1. gas-phase dissociative electron attachment e⁻ + TiMeF2 → TiF2⁻ + CH3: ωB97M-V//ωB97X-D3(BJ) (remark: not checked against measurements) thermochemical onset at 0 K 1.70 eV
2. dissociative ionization of gaseous Si(SiCl₃) to Si + SiCl₃⁺ + 2 e⁻ by electron impact: PBE0-D3(BJ)//ωB97X-D3(BJ) (remark: not checked against measurements) thermochemical onset at 0 K 10.75 eV